First-principles data

BaCu2As2 (space group P4/nmm, no. 129) / PET-OMat-S (machine-learned potential) / V/N: 20.3 A^3/atom
KPN2 (space group Fd-3m, no. 227) / BLYP (remark: doubtful: it includes the strain energy of another functional's geometry) / formation energy from the elements: -0.42 eV atom⁻¹